At the r2SCAN shifted to the HSE06 gap level, BaCe2FeS5 in I4/mcm shows a static refractive index n(0) of 2.61, an optical permittivity ε_opt of 6.80, a RI at 589 nm of 3.16, a Δn (long-wavelength limit) of 0.259, a birefringence (λ = 589 nm) of 0.840 and a direct-transition absorption onset at α = 1 × 10⁴ cm⁻¹ of 2.28 eV.
According to r2SCAN shifted to the HSE06 gap, Y2AgBiO6 in R3 has a static refractive index n(0) of 2.11, an optical permittivity ε_opt of 4.44, a RI at 589 nm of 2.25, a Δn (long-wavelength limit) of 0.034, a birefringence (λ = 589 nm) of 0.056 and a direct-transition absorption onset at α = 1 × 10⁴ cm⁻¹ of 2.26 eV.
At the r2SCAN+U shifted to the HSE06 gap level, CoWO3F2 in Cmcm shows a static refractive index n(0) of 1.95, an optical permittivity ε_opt of 3.80, a RI at 589 nm of 2.01, a Δn (long-wavelength limit) of 0.074, a birefringence (λ = 589 nm) of 0.085 and a reciprocal dispersive power of 24.
According to r2SCAN+rVV10 shifted to the HSE06 gap, C9H8F7NSi in P-1 has a static refractive index n(0) of 1.61, an optical permittivity ε_opt of 2.60, a RI at 589 nm of 1.64, a Δn (long-wavelength limit) of 0.213, a birefringence (λ = 589 nm) of 0.238 and a reciprocal dispersive power of 32.
According to r2SCAN shifted to the HSE06 gap, FrS2AtO8 in C2/m has a static refractive index n(0) of 1.70, an optical permittivity ε_opt of 2.90, a RI at 589 nm of 1.74, a Δn (long-wavelength limit) of 0.239, a birefringence (λ = 589 nm) of 0.273 and a reciprocal dispersive power of 27.
At the r2SCAN+rVV10 shifted to the HSE06 gap level, Hg4GeS6 in Cc shows a static refractive index n(0) of 2.77, an optical permittivity ε_opt of 7.67, a RI at 589 nm of 2.90, a Δn (long-wavelength limit) of 0.050, a birefringence (λ = 589 nm) of 0.112 and a direct-transition absorption onset at α = 1 × 10⁴ cm⁻¹ of 1.19 eV.
At the r2SCAN shifted to the HSE06 gap with spin–orbit coupling level, Rb(UO2)2(C2O4)2(OH)·2H2O in P21/m shows a static refractive index n(0) of 1.64, an optical permittivity ε_opt of 2.69, a RI at 589 nm of 1.66, a Δn (long-wavelength limit) of 0.093, a birefringence (λ = 589 nm) of 0.103 and a reciprocal dispersive power of 35.
According to r2SCAN shifted to the HSE06 gap, Dy2(CO3)3 in I2_13 (remark: 4f levels left out) has a static refractive index n(0) of 1.63, an optical permittivity ε_opt of 2.66, a RI at 589 nm of 1.65, a reciprocal dispersive power of 61, a direct-transition absorption onset at α = 1 × 10⁴ cm⁻¹ of 7.86 eV and a theoretical blueshift of the absorption onset from the bandgap of 0.09 eV.
According to r2SCAN shifted to the HSE06 gap, cubic KY3F10 has a static refractive index n(0) of 1.50, an optical permittivity ε_opt of 2.26, a RI at 589 nm of 1.51, a reciprocal dispersive power of 100, a direct-transition absorption onset at α = 1 × 10⁴ cm⁻¹ of 9.47 eV and a theoretical blueshift of the absorption onset from the bandgap of 0.30 eV. In experiments on KY3F10 (Fm-3m), the refractive index is 1.4856 (cubic, at 600 nm, 300 K).
At the r2SCAN shifted to the HSE06 gap level, Ba3Y2MoO9 in Immm shows a static refractive index n(0) of 2.10, an optical permittivity ε_opt of 4.41, a RI at 589 nm of 2.18, a Δn (long-wavelength limit) of 0.001, a birefringence (λ = 589 nm) of 0.004 and a reciprocal dispersive power of 18.
According to r2SCAN+rVV10 shifted to the HSE06 gap, Ba2GaSbS5 in Cmc2_1 has a static refractive index n(0) of 2.54, an optical permittivity ε_opt of 6.46, a RI at 589 nm of 2.76, a Δn (long-wavelength limit) of 0.174, a birefringence (λ = 589 nm) of 0.224 and a direct-transition absorption onset at α = 1 × 10⁴ cm⁻¹ of 2.45 eV.
At the r2SCAN+rVV10 shifted to the HSE06 gap level, Cu3PdBr8 in C2/m shows a static refractive index n(0) of 2.36, an optical permittivity ε_opt of 5.56, a RI at 589 nm of 2.96, a Δn (long-wavelength limit) of 0.819, a birefringence (λ = 589 nm) of 1.576 and a direct-transition absorption onset at α = 1 × 10⁴ cm⁻¹ of 2.12 eV.
According to r2SCAN+rVV10 shifted to the HSE06 gap, Rb2BaNp2S7 in I4/mmm has a static refractive index n(0) of 2.75, an optical permittivity ε_opt of 7.58, a RI at 589 nm of 2.63, a Δn (long-wavelength limit) of 0.076, a birefringence (λ = 589 nm) of 0.692 and a direct-transition absorption onset at α = 1 × 10⁴ cm⁻¹ of 1.16 eV.
At the r2SCAN shifted to the HSE06 gap level, K2Ac2Zr3O10 in I4/mmm shows a static refractive index n(0) of 1.93, an optical permittivity ε_opt of 3.73, a RI at 589 nm of 1.96, a Δn (long-wavelength limit) of 0.043, a birefringence (λ = 589 nm) of 0.045 and a reciprocal dispersive power of 43.
According to r2SCAN+rVV10 shifted to the HSE06 gap, CoPaTe2 in P1 has a static refractive index n(0) of 3.83, an optical permittivity ε_opt of 14.7, a RI at 589 nm of 4.40, a Δn (long-wavelength limit) of 0.518, a birefringence (λ = 589 nm) of 0.784 and a direct-transition absorption onset at α = 1 × 10⁴ cm⁻¹ of 1.22 eV.
At the r2SCAN+rVV10 shifted to the HSE06 gap level, Bi2TeSCl2 in P3m1 shows a static refractive index n(0) of 2.84, an optical permittivity ε_opt of 8.04, a RI at 589 nm of 3.18, a Δn (long-wavelength limit) of 0.296, a birefringence (λ = 589 nm) of 0.475 and a direct-transition absorption onset at α = 1 × 10⁴ cm⁻¹ of 1.67 eV.